SbOI (P4/nmm) | vdW-DF3-opt2 | net magnetization 0.00 Bohr magnetons per atom
orthorhombic AuKTe (#51) | r2SCAN meta-GGA | optical dielectric constant calculated with r2SCAN 7.03
ScBe2P2 (P-3m1) | DFT (PBE) | heat of formation -0.75 eV per atom
hexagonal potassium iodide (#194) | r2SCAN meta-GGA | heat of formation -1.64 eV per atom; vs experiment: KI (Fm-3m): formation enthalpy -1.699 eV/atom (298 K)